Computed values

(La, P):Hf0.5Zr0.5O2, antipolar orthorhombic Pbca, La/(all cations) = 9.38%, P/(all cations) = 9.38%, zero stress, one Hf13Zr13La3P3O64 special quasirandom structure (SQS); r2SCAN+rVV10 (remark: not checked against measurements); shortest pseudocubic lattice parameter: 5.106 Å; intermediate edge length of the pseudocubic cell: 5.121 Å; largest of the three pseudocubic cell lengths: 5.314 Å
the aqueous oxidation of the Si-H bond of SiH2(SiH3)-H (a cluster model of silicon) by H2O2 with HCl, 3 further explicit waters, etchant at 1 mol/L, its parts already together, one-step oxidation; PBE0-D3(BJ)/SMD//B3LYP-D4 (remark: this method missed its lab check; the change with temperature is unreliable); log₁₀(k_TST/s⁻¹) per bond (80 °C, [preassociated etchant] = 1 M): -6.3
S diffusion along the coincidence interface between Ru (0001) and the Ti-terminated (111) face of TiN, 16:13 coincidence cell, rotation angle 13.9°, TiN strained by 0.3% and 0.3%; r²SCAN (remark: this method missed its lab check; an idealized interface); E_segr vs the solute in its ground-state site in bulk Ru (<0 = bound): -1.88 eV
Bi_3 adsorbed on the (2×1) O/Mo(110) surface with 0.50 ML O in triply coordinated sites, energetically preferred 3D or upright adsorption geometry; r2SCAN+rVV10; shortest Bi-Bi distance in the cluster: 2.84 Å; distance to the nearest surface O atom: 2.40 Å; net Bader charge of the cluster: 0.50 e; cluster net spin magnetic moment from Hirshfeld analysis: 0.0 μ_B; cluster–support adhesion energy, E_adh (gas-phase cluster fixed in the adsorbed geometry as reference, positive for binding): 2.23 eV
H-covered Nb(110) at a coverage of 3.3 H atoms/nm², starting from the clean surface, removal of one surface atom as Nb(g), 0.92 nm² slab cell; r2SCAN+rVV10 (remark: not checked against measurements; an upper bound); ΔE_rem (minimum over sites found, any ligands supplied by the surface): 8.13 eV
substitutional N on an O site near the amorphous Al2O3/amorphous InGaZn4O7 interface, distance to interface 1 = 1.0 Å, in a-InGaZn4O7, nearest neighbors 1 × Al, 2 × Ga, 1 × Zn; HSE (remark: one site in one model; the glass itself may hold the carrier; a nearby site is lower; a lower state of another sort isn't counted; includes a wider rearrangement of the stack; not converged with the cell's size; an unsure charge correction; this method missed its lab check; includes rebonding); 1D configuration coordinate offset ΔQ, charge states +5/+2: 15.6 amu^½ Å
amorphous oxide with a metal composition of In:Ga:Zn = 1:4:1, Ga atom (neighbours O at 1.86, 1.88, 1.94 and 2.17 Å; H at 1.64 Å; nearest metal Ga at 3.00 Å; 1.64 Å from the defect) at an O vacancy holding one H (charge -1; as H on metal; the missing O was bonded to 1 In and 2 Ga; nearest metals In at 1.8 Å, Ga at 1.8 Å, Ga at 2.4 Å, Ga at 3.2 Å and Ga at 3.3 Å); LAK ΔSCF on r2SCAN geometries (remark: not checked against measurements; a learned potential made the glass; metals trap two of the electrons, and in HSE06 such forms are almost never as stable as charge +1; without the cell's charged background, about 0.2 eV higher per unit of positive charge); Ga 2p core-level binding energy shift relative to the Ga average in the defect-free film: -0.50 eV
wurtzite GaN [P63mc], Mn on Ga's site next to P on N's site, charge +2, spin 1, about C3v symmetry, nucleus: Ga with 4 N at 1.92 to 2.04 Å, 3.25 Å from the atom with the most spin, mean of 6 alike; HSE; ⁶⁹Ga quadrupolar coupling constant C_Q: 28.6 MHz; quadrupole asymmetry parameter: 0.17; Voronoi spin population of the atom: 0.006 electrons; s contribution to the site's PAW-sphere spin magnetisation: 0.003 electrons; p-orbital spin population in the atom's PAW sphere: 0.004 electrons; d-projected spin magnetization within the atom's PAW sphere: -0.001 electrons